Computed values

BaSrMg4Ag6 (#191), (10-10)-plane biaxial strain: +3% / HSE06 / computed bandgap energy: 0.00 eV